First-principles data

1. Sn5Se2Te3 (No. 166), +2.4% strain along the [0001] axis, no transverse cell relaxation: r2SCAN strain-induced change in total energy 3.561 meV atom⁻¹, uniaxial stress (tension positive) 1.578 GPa
2. titanium hafnium ruthenium nitride (TiHfRu2N2) (No. 99): LDA average DOS within approximately ±0.2 eV of the Fermi level 1.174 states/eV per atom